First-principles data

Task: estimate the HISS result for the (100) facet of Sc<sub>2</sub>Pd<sub>2</sub>Ga intermetallic (space group Immm) (t<sub>film</sub> = 8.5 Å).
Answer: density of states within about 0.2 eV of the Fermi energy 0.488 states/eV per atom

Task: estimate the SevenNet-0 (machine-learned potential) result for Ni<sub>4</sub>Zr<sub>3</sub>As<sub>2</sub>Sb<sub>2</sub> (space group I-42m).
Answer: atomic volume 19.3 Å^3/atom

Task: estimate the DFT (PBEsol) result for a neutral vacancy on the iodine sublattice in CsCaI<sub>3</sub> (cesium calcium iodide) (space group R-3c) (30-atom cell, μ<sub>i</sub> = μ<sub>i</sub>(pure element)).
Answer: ΔE<sub>f</sub> 3.59 eV

Q: What does BEEF-vdW give for indium replacing gold in Pt<sub>2</sub>Au<sub>2</sub>Cu<sub>3</sub> intermetallic (space group P-1) (on 1 of 8 sublattice sites)?
A: The density of states within about 0.4 eV of the Fermi energy is 0.399 states/eV per atom.

Task: estimate the DFT (LDA) result for a neutral vacancy on the oxygen sublattice in AsOF (space group Pna2<sub>1</sub>) (periodic cell with 24 atoms).
Answer: computed widest band gap in the vicinity of the Fermi level 2.518 eV and computed highest occupied to lowest unoccupied eigenvalue gap 2.518 eV

Task: estimate the DFT (LDA) result for Mn<sub>2</sub>Au<sub>10</sub>AlIn intermetallic (space group I4/mmm) (remark: doubtful: it includes the strain energy of another functional's geometry).
Answer: mixing enthalpy with respect to P4/mmm MnAu<sub>5</sub>In and P4/mmm MnAu<sub>5</sub>Al 27.02 meV per atom

Q: What does MS-B86bl give for a neutral Ti vacancy in YTiPt6 (space group P4/mmm) (32-atom cell, from the pure elements) (remark: doubtful: it includes the strain energy of another functional's geometry)?
A: The ΔE<sub>f</sub> is 5.01 eV.

Q: What does PBEsol+DMFT give for gallium replacing manganese in In<sub>2</sub>MnZnF<sub>6</sub> (indium manganese zinc fluoride) (space group Fm-3m) (on 1 of 4 sublattice sites)?
A: The maximum long-time d-shell magnetic moment in the paramagnetic phase is 4.912 μB and the maximum short-time (τ = 0) d-shell moment is 4.921 μB.

Q: What does DFT (PBEsol) give for a neutral interstitial hydrogen atom in AuCu<sub>5</sub>Sn<sub>4</sub> intermetallic (space group P1) (30-atom cell, μ<sub>i</sub> = μ<sub>i</sub>(pure element))?
A: The ΔE<sub>f</sub> is 0.41 eV.

Task: estimate the DFT (r2SCAN) result for BaMg<sub>6</sub>Ag<sub>2</sub> intermetallic (space group P4/mmm) (remark: doubtful: the k-mesh, or the interpolation on it, may be too coarse).
Answer: lattice parameter along the a axis 4.672 Å and unit-cell parameter c 10.24 Å

Q: What does DFT (PBEsol) give for the (001) facet of LiFePb<sub>2</sub>O<sub>6</sub> (lithium iron lead oxide) (space group C2/c) (t<sub>film</sub> = 8.5 Å) (remark: not the ground state)?
A: The net spin moment is 0.29 μ_B/atom.

Q: What does hybrid DFT (HSE06) give for a neutral vacancy on the vanadium sublattice (site 1 of 5) in V<sub>12</sub>Al<sub>3</sub>Sn intermetallic (space group Pmmm) (periodic cell with 32 atoms)?
A: The density of states within about 0.4 eV of the Fermi energy is 0.805 states/eV per atom.

Q: What does SCAN+rVV10 give for HfZrMoO<sub>6</sub> (hafnium zirconium molybdenum oxide) (space group P1)?
A: The net spin moment is 0.22 μ_B/atom.

Q: What does DFT (r2SCAN) give for Te substituting for Sb (site 3 of 4) in CdAl4Sb4S (space group R3m) (1 in 16)?
A: The lattice parameter along the a axis is 4.360 Å, the unit-cell parameter c is 52.45 Å, the mean dopant–neighbour distance over the 4 closest atoms is 2.743 Å and the relative change in volume per atom is 0.163 %.

Task: estimate the r²SCAN+SOC result for Rh<sub>15</sub>Ir<sub>2</sub>Pt<sub>19</sub> intermetallic (space group Cm) (dopants close together).
Answer: density of states within about 0.4 eV of the Fermi energy 1.426 states/eV per atom

Q: What does DFT (r2SCAN) give for the (001) facet of MnAu<sub>5</sub>Cu<sub>6</sub> intermetallic (space group Immm) (t<sub>film</sub> = 17.8 Å)?
A: The surface energy γ is 1.25 J/m^2.

Task: estimate the PBEsol+DMFT result for Sn substituting for Ga (14-fold site) in CrCo4Ga3 (space group P4/mmm) (16.7% Sn).
Answer: maximum long-time d-shell magnetic moment in the paramagnetic phase 2.030 μB and maximum short-time (τ = 0) d-shell moment 2.738 μB

Q: What does DFT (r2SCAN) give for tungsten replacing zirconium (8-fold site) in Zr<sub>5</sub>MnSb<sub>3</sub> (zirconium manganese antimonide) (space group P6<sub>3</sub>/mcm) (on 1 of 20 sublattice sites)?
A: The density of states within about 0.4 eV of the Fermi energy is 0.663 states/eV per atom, the spin polarization near E<sub>F</sub> is -9.76 %, the cell spin magnetic moment is 10.38 μB and the maximum local spin moment is 3.349 μB.

Q: What does DFT (PBEsol) give for Ca<sub>2</sub>Mg<sub>5</sub>Y intermetallic (space group I4/mmm)?
A: The atomic volume is 27.1 Å^3/atom.

Q: What does TASK give for a nanosheet of Ca<sub>2</sub>CdI<sub>6</sub> (calcium cadmium iodide) (space group C2/m) (number of layers: 1)?
A: The VBM depth below vacuum is 7.11 eV.

Q: What does DFT (r2SCAN) give for the (010) surface of Sr2FeO3 (space group Immm) (7.6 Å film)?
A: The ⟨d<sub>NN</sub>⟩ is 2.123 Å, the extent of the slab's atomic coordinates along the surface normal is 6.176 Å and the minimum interatomic distance is 1.874 Å.

Task: estimate the DFT (r2SCAN) result for a neutral interstitial argon atom in YAlSi (yttrium aluminum silicide) (space group I4<sub>1</sub>md) (periodic cell with 30 atoms).
Answer: displacement d<sub>max</sub> of the most displaced host atom 0.674 Å

Task: estimate the WC result for L12 Pd<sub>3</sub>V.
Answer: density of states within about 0.4 eV of the Fermi energy 1.002 states/eV per atom, spin polarization near E<sub>F</sub> 76.14 % and maximum local spin moment 1.293 μB

Q: What does r²SCAN+rVV10 give for As substituting for Si in Sc3PdAl3Si2 (space group P31m) (1 in 6)?
A: The substitution energy is -0.38 eV.